First-principles data

With rev-vdW-DF2, we obtain for BH₃ on Cl/Rh(111) at an Cl precoverage of 7.0 atoms/nm² (A = 1.01 nm²) a d(B_ads–Rh_surf), shortest of 2.15 Å, a d(H_ads–Rh_surf), shortest of 1.65 Å and a largest B-H bond length inside the adsorbate of 1.43 Å.